Simulation summary

With r²SCAN, we obtain for V_O–2H complex near the interface of a-HfO2 on a-SiO2 (at a depth of 0.3 Å in amorphous HfO2 from interface 1) (remark: one site in one model; the passivant doesn't stay bonded at the defect; a nearby site is lower; a lower state of another sort isn't counted; an unsure charge correction; the same calculation in HSE06 missed its lab check) a (+4/+2) charge transition level above the VBM of amorphous HfO2 of 1.53 eV.